With ωB97M-V//ωB97X-D3(BJ), we obtain for cleavage of the RhO–H bond in gas-phase Rh(O)H (remark: not checked against measurements) a ΔE_diss(0 K) of 2.45 eV.
Calculations on the AsH2 + SH dissociation channel of the isolated AsH2(SH) molecule with PBE0-D3(BJ)//ωB97X-D3(BJ) (remark: not checked against measurements) yield a ΔE_diss(0 K) of 2.58 eV.